Ir (#225), freestanding 0.89-nm-thick (111)-oriented thin film, 4-monolayer film, J ∥ [1-21], 300 K by RPBE on rescaled r2SCAN geometries (remark: not checked against measurements) -> ballistic conductance per width 18.5 G₀/nm, ballistic conductance per cross-sectional area 1.60 ×10¹⁵ S/m², ratio to the bulk's ballistic conductance per area 0.808, ratio to the bulk's conductivity (at the same constant relaxation time) 0.654